Calculated properties

With DFT (r2SCAN), we obtain for O at the Σ7 (321)[-111] symmetric tilt grain boundary in bcc Mo (1.08 solute atoms per nm²) (remark: this method missed its lab check) an E_seg at the most stable site (reference: most stable site in bulk Mo, negative = bound) of -2.42 eV.